Simulation summary

DFT (PBEsol) gives a Mo_V center in rutile VO2 (on 1 of 8 sublattice sites) a substitution energy of 1.50 eV.
DFT-LDA gives CdSn4Te5 (110) [I4] (film 13.9 angstroms in thickness) a D(E) averaged from about 0.2 eV below to about 0.2 eV above E_F of 0.130 states/eV per atom.
PET-MAD-S 1.6 (machine-learned potential) predicts that a Si_Al center in Al6Ge5 [R-3c] (on 1 of 24 sublattice sites) has a substitution energy of 0.74 eV.
PET-OMat-S (machine-learned potential) predicts that Ba2Cu4Zn5 (001) [C2/m] (film 18.7 angstroms in thickness) has an E_surf of 0.61 J m-2.
DFT (PBEsol) gives the (100) surface of BaMg2AuZn [I4mm] (9.0 Å film) a work function of 3.21 eV.
TM predicts that HfZrSnS2Te3Se [Cm] has a D(E) averaged from about 0.4 eV below to about 0.4 eV above E_F of 0.338 states/eV per atom.
rev-vdW-DF2 predicts that the (010) surface of Y2S3 [Pnma] (7.7 Å film) has a valence band maximum below the vacuum level of 6.07 eV.
DFT (PBEsol) predicts that a S_Sb center (next to 4 Ga) in Ga3Al2P3Sb2 [R3m] (on 1 of 8 sublattice sites) has a D(E) averaged from about 0.4 eV below to about 0.4 eV above E_F of 0.164 states/eV per atom.
DFT (PBEsol) gives CaScSb [I4/mmm] a calculated band-gap energy of 0.00 eV.
HSE06 hybrid DFT gives a neutral O vacancy (4-fold site) in Hf3ZrO8 [P-42m] (24-atom cell) a calculated largest E_g near the Fermi energy of 3.367 eV and a calculated energy gap between occupied and unoccupied states of 2.238 eV.
r2SCAN meta-GGA gives a Ga_B center in Mg3BN3 [P4/mmm] (on 1 of 8 sublattice sites) a unit cell dimension a of 3.087 Å, a lattice constant c of 7.972 Å, a doped-site bond distance d_avg, averaged over the 2 nearest neighbours of 1.732 Å and a volume change per atom of 1.761 %.
r²SCAN+D3(BJ) gives a neutral Ga vacancy (site 3 of 6) in Ga6AlPAs6 [R3m] (42-atom cell, from the pure elements) (remark: doubtful: it includes the strain energy of another functional's geometry) an E_f of 3.95 eV.
HSE12s predicts that Ti3Nb2C2N3 [I4/mmm] has a D(E) averaged from about 0.2 eV below to about 0.2 eV above E_F of 0.324 states/eV per atom.
DFT (PBEsol) predicts that an Al_Sn center in SnGe5Si2 [I-4] (on 1 of 5 sublattice sites) has a calculated energy gap between occupied and unoccupied states of 0.000 eV.
SG4 gives Ag4ZnIn2 (100) [C2/m] (film 11.9 angstroms in thickness) (remark: doubtful) a D(E) averaged from about 0.2 eV below to about 0.2 eV above E_F of 0.318 states/eV per atom.
r²SCAN+rVV10 predicts that La3GeS2 [Immm] has an enthalpy of formation of -2.06 eV per atom.
r2SCAN meta-GGA gives a neutral Br vacancy in KNaHg2Br6 [R-3] (40-atom cell, from the pure elements) an E_f of 2.23 eV.
HSE06 hybrid DFT gives the (110) surface of ScNi2Zn [P4/mmm] (6.6 Å film) (remark: doubtful: it includes the strain energy of another functional's geometry) an E_surf of 1.37 J m-2.
r2SCAN meta-GGA predicts that FeCo2Al8 (001) [Immm] (film 5.3 angstroms in thickness) (remark: not the ground state; doubtful: it includes the strain energy of another functional's geometry) has an E_surf of 1.96 J m-2.
r2SCAN meta-GGA predicts that a neutral V_F center (next to 1 Ca, 8 F, 1 Na and 2 Y) in NaCaYF6 [P3] (27-atom supercell, referenced to the pure elements) has an E_f of 6.98 eV.
r2SCAN meta-GGA predicts that a neutral V_Ir center in Ir2HgO6 [P-31m] (27-atom supercell, referenced to the pure elements) has an E_f of 4.53 eV.
HSEsol predicts that TaNb6Mo2 (100) [C2/m] (film 14.6 angstroms in thickness) has a calculated band-gap energy of 0.00 eV.
DFT (PBEsol) predicts that Ba4Ir3RhSb4F4 [I-42m] has a calculated band-gap energy of 0.00 eV.
rev-vdW-DF2 predicts that Ti3Ir2Pt [P4/mmm] has a D(E) averaged from about 0.2 eV below to about 0.2 eV above E_F of 1.042 states/eV per atom.
DFT (PBEsol) gives a neutral V_Sr center in SrMg9Y2 [R-3m] (48-atom supercell, referenced to the pure elements) an E_f of 2.21 eV.
AM05 predicts that SrPtZn (010) [Pnma] (film 4.4 angstroms in thickness) has an E_surf of 0.91 J m-2.
DFT (PBEsol) gives a (11-20) film of Rh2CoAl (about 8 Å thick, with Pt for the outermost Al) a work function of 4.78 eV.
DFT (PBEsol) predicts that LiUN2 [I41/amd] has a D(E) averaged from about 0.2 eV below to about 0.2 eV above E_F of 0.773 states/eV per atom, a spin polarization near E_F of 95.68 % and a largest atomic spin magnetic moment of 0.797 μ_B.
r²SCAN+D3(BJ)-ATM predicts that a neutral V_As center (site 1 of 6) in InGaAl4As6 [Cm] (36-atom supercell, referenced to the pure elements) has an E_f of 4.29 eV.
DFT (PBEsol) predicts that a (110) film of TiV2 (about 9 Å thick, with Sc for the outermost Ti) has a D(E) averaged from about 0.2 eV below to about 0.2 eV above E_F of 1.581 states/eV per atom.
PET-MAD-S 1.6 (machine-learned potential) gives Sr2Pd2Bi3 [C2/m] an isotropic shear modulus μ (Hill approximation) of 18.13 GPa, an isotropic Young's modulus in the Voigt–Reuss–Hill (VRH) scheme of 48.35 GPa, a Poisson's ratio (Hill) of 0.334, a longitudinal sound speed in the polycrystalline material of 2.890 km s⁻¹, a transverse elastic wave velocity in the polycrystal of 1.444 km s⁻¹ and an elastic Debye temperature θ_D of 159.4 K.
r2SCAN meta-GGA gives a Zn_Al center (site 3 of 3) in Sr2Au3AgAl4 [C222] (on 1 of 12 sublattice sites) a substitution energy of 0.28 eV.